{"formula": "NiRh4In3(100) surface", "sg": "No. 229", "xc": "PBEsol", "work function [eV]": 4.23}
{"formula": "ZrNiAsH(11-21) surface", "sg": "No. 187", "case": "without spin polarization", "xc": "r2SCAN", "work function [eV]": 4.27}
{"formula": "α-Rh2As(100) surface", "xc": "r2SCAN", "work function [eV]": 4.80}
{"formula": "TiFe4ZnSi2", "sg": "P4/mmm", "case": "(111) surface", "xc": "r2SCAN", "work function [eV]": 4.28}
{"formula": "MgCu2-type CeNi2(331) surface", "case": "without spin polarization", "xc": "r2SCAN", "work function [eV]": 2.90}
{"formula": "Ca2CoPd2Si(20-1) surface", "sg": "No. 12", "case": "without spin polarization", "xc": "PBEsol", "work function [eV]": 2.60}
{"formula": "TiVZn6(110) surface", "sg": "No. 225", "xc": "r2SCAN", "work function [eV]": 4.16}
{"formula": "NbV2Ga(111) surface", "sg": "No. 131", "xc": "r2SCAN", "work function [eV]": 3.92}